Calculated properties

## ZrPtSi in P6₃mc, no. 186
hybrid DFT (HSE06) results
remark: doubtful: it includes the strain energy of another functional's geometry
ΔEf: -1.23 eV/atom